decomposition of adsorbed SiCl3OCH(CH2N(CH3)2)(CH3) to adsorbed dmap and SiCl3 on silicon-terminated NiSi2(111), dmap: 1-dimethylamino-2-propoxide | harmonic transition-state theory on rev-vdW-DF2 (remark: this method missed its lab check on barriers; a lower path, on which other bonds change too, may exist; only an estimate, as no saddle converged) | log₁₀ of the forward rate constant kf (s⁻¹) at 200 °C: -2.9 | log₁₀ of the forward rate constant kf (s⁻¹) at 300 °C: -0.3 | log₁₀ of the forward rate constant kf (s⁻¹) at 400 °C: 1.6 | log10 of the reverse reaction rate per site in s⁻¹ at unit coverages and 300 °C: -6.8 | log10 of the reaction probability per gas-surface collision at 300 °C: -9.8
Ni(PF3)4(ads) → Ni(PF3)3(ads) + PF3(ads) on mixed-terminated (Ni/Si) NiSi(111) | harmonic transition-state theory on optB88-vdW//rev-vdW-DF2 (remark: the same calculation in rev-vdW-DF2 missed its lab check on barriers) | log₁₀ of the forward rate constant kf (s⁻¹) at 200 °C: 1.9 | log₁₀ of the forward rate constant kf (s⁻¹) at 300 °C: 3.6 | log₁₀ of the forward rate constant kf (s⁻¹) at 400 °C: 4.8 | log10 of the reverse reaction rate per site in s⁻¹ at unit coverages and 300 °C: -5.3 | log10 of the reaction probability per gas-surface collision at 300 °C: -8.0
the reaction Ru(acac)2* → Ru(CH3C(O)CHC(CH2)O)(acac)* + H* on Ru(10-15), acac: acetylacetonate | harmonic transition-state theory on r2SCAN+rVV10//rev-vdW-DF2 (remark: the same calculation in rev-vdW-DF2 missed its lab check on barriers) | log₁₀ of the forward rate constant kf (s⁻¹) at 200 °C: 10.4 | log₁₀ of the forward rate constant kf (s⁻¹) at 300 °C: 10.7 | log₁₀ of the forward rate constant kf (s⁻¹) at 400 °C: 10.9 | log10 of the reverse reaction rate per site in s⁻¹ at unit coverages and 300 °C: 2.9
TiH(NH2)(ads) → TiH(ads) + NH2(ads) on mixed-terminated (N/Ti) TiN(100) | harmonic transition-state theory on optB88-vdW//rev-vdW-DF2 (remark: the same calculation in rev-vdW-DF2 missed its lab check on barriers) | log₁₀ of the forward rate constant kf (s⁻¹) at 200 °C: -8.5 | log₁₀ of the forward rate constant kf (s⁻¹) at 300 °C: -4.8 | log₁₀ of the forward rate constant kf (s⁻¹) at 400 °C: -2.2 | log10 of the reverse reaction rate per site in s⁻¹ at unit coverages and 300 °C: 10.6
CH3C(O)2CHC(CH3)O* → acac* + O* on the Co(0001) surface, acac: acetylacetonate | harmonic transition-state theory on r2SCAN+rVV10//rev-vdW-DF2 (remark: the same calculation in rev-vdW-DF2 missed its lab check on barriers) | log₁₀ of the forward rate constant kf (s⁻¹) at 200 °C: 11.1 | log₁₀ of the forward rate constant kf (s⁻¹) at 300 °C: 11.5 | log₁₀ of the forward rate constant kf (s⁻¹) at 400 °C: 11.7 | log10 of the reverse reaction rate per site in s⁻¹ at unit coverages and 300 °C: 8.2
adsorbed TiHBr3 + adsorbed H → adsorbed TiBr3 + adsorbed H2 on Al-terminated Al3Ti(110) | harmonic transition-state theory on r2SCAN+rVV10//rev-vdW-DF2 (remark: the same calculation in rev-vdW-DF2 missed its lab check on barriers; the saddle is only one stage's, and another may be higher; DFT didn't follow the whole path) | log10 k_fwd (s⁻¹ per site, unit coverages) at 200 °C: 4.0 | log10 k_fwd (s⁻¹ per site, unit coverages) at 300 °C: 5.6 | log10 k_fwd (s⁻¹ per site, unit coverages) at 400 °C: 6.8
HCO(ads) → CH(ads) + O(ads) on hexagonal MoSi2(10-11) (Si termination) | harmonic transition-state theory on RPBE//rev-vdW-DF2 | log₁₀ of the forward rate constant kf (s⁻¹) at 200 °C: 8.2 | log₁₀ of the forward rate constant kf (s⁻¹) at 300 °C: 9.1 | log₁₀ of the forward rate constant kf (s⁻¹) at 400 °C: 9.7 | log10 of the reverse reaction rate per site in s⁻¹ at unit coverages and 300 °C: -1.3
splitting of chemisorbed Al(C2H5)I into adsorbed Al(C2H5) and an iodine adatom on Al-terminated θ-CuAl2(001) | harmonic transition-state theory on r2SCAN+rVV10//rev-vdW-DF2 (remark: the same calculation in rev-vdW-DF2 missed its lab check on barriers; the saddle has no imaginary mode on a rigid slab) | log₁₀ of the forward rate constant kf (s⁻¹) at 200 °C: 8.2 | log₁₀ of the forward rate constant kf (s⁻¹) at 300 °C: 8.9 | log₁₀ of the forward rate constant kf (s⁻¹) at 400 °C: 9.5 | log10 of the reverse reaction rate per site in s⁻¹ at unit coverages and 300 °C: 8.3